{"formula": "dicobalt nitride", "sg": "Pnnm", "case": "under +1.8% shear between [010] and [100]", "xc": "DFT-PBEsol", "frequency of the lowest Γ-point optical mode (negative values denote imaginary frequencies) [1/cm]": 110.1}
{"formula": "defect chalcopyrite cadmium aluminum selenide", "case": "using the MgAl2Se4 cell parameters", "xc": "Hartree-Fock", "frequency of the lowest Γ-point optical mode (negative values denote imaginary frequencies) [1/cm]": 73.47}
{"formula": "TaSc2Ru3", "sg": "P4/mmm", "case": "using the TaTi2Ru3 cell parameters", "xc": "PET-MAD-S 1.6 (machine-learned potential)", "frequency of the lowest Γ-point optical mode (negative values denote imaginary frequencies) [1/cm]": 94.55}
{"formula": "Ag2InGaSeTe3", "sg": "P1", "xc": "MACE-MPA-0 (machine-learned potential)", "frequency of the lowest Γ-point optical mode (negative values denote imaginary frequencies) [1/cm]": 30.05}
{"formula": "α-germanium monoselenide", "case": "+1% [010] uniaxial strain, lateral dimensions fixed", "xc": "r2SCAN+rVV10", "frequency of the lowest Γ-point optical mode (negative values denote imaginary frequencies) [1/cm]": 32.87}
{"formula": "Ba2CuO3", "sg": "Immm", "case": "+1% axial strain in the [001] direction", "xc": "PET-MAD-S 1.6 (machine-learned potential)", "frequency of the lowest Γ-point optical mode (negative values denote imaginary frequencies) [1/cm]": 91.91}
{"formula": "SnPtS2TeSe", "sg": "C2/m", "case": "-2.4% uniaxial strain along [010]", "xc": "rVV10", "frequency of the lowest Γ-point optical mode (negative values denote imaginary frequencies) [1/cm]": 60.32}
{"formula": "K2MgCdBi2", "sg": "P-4m2", "xc": "DFT-PBEsol", "frequency of the lowest Γ-point optical mode (negative values denote imaginary frequencies) [1/cm]": 39.02}
{"formula": "Mn3AuN", "sg": "Pm-3m", "xc": "DFT-PBEsol", "remark": "not the ground state", "frequency of the lowest Γ-point optical mode (negative values denote imaginary frequencies) [1/cm]": 141.9}
{"formula": "SrWF6", "sg": "P312", "xc": "DFT (LDA)", "frequency of the lowest Γ-point optical mode (negative values denote imaginary frequencies) [1/cm]": -27.08}
{"formula": "PdAu4Sn", "sg": "C2/m", "case": "+2.25% biaxial (010) strain at constant perpendicular cell length", "xc": "hybrid DFT (HSE06)", "frequency of the lowest Γ-point optical mode (negative values denote imaginary frequencies) [1/cm]": 33.46}
{"formula": "Ga2Al3N3P2", "sg": "R3m", "xc": "SevenNet-0 (machine-learned potential)", "frequency of the lowest Γ-point optical mode (negative values denote imaginary frequencies) [1/cm]": 48.18}
{"formula": "LiAlI4", "sg": "I-4", "xc": "DFT (LDA)", "frequency of the lowest Γ-point optical mode (negative values denote imaginary frequencies) [1/cm]": 37.92}
{"formula": "La3AgO6", "sg": "P2/m", "xc": "MACE-MPA-0 (machine-learned potential)", "frequency of the lowest Γ-point optical mode (negative values denote imaginary frequencies) [1/cm]": 29.32}
{"formula": "cubic perovskite barium metasilicate", "sg": "Pm-3m", "xc": "DFT (LDA)", "frequency of the lowest Γ-point optical mode (negative values denote imaginary frequencies) [1/cm]": 211.2}
{"formula": "In7P6Sb", "sg": "R3m", "case": "+3% shear strain between [1-100] and [11-20]", "xc": "PET-OMAD-S (machine-learned potential)", "frequency of the lowest Γ-point optical mode (negative values denote imaginary frequencies) [1/cm]": 23.14}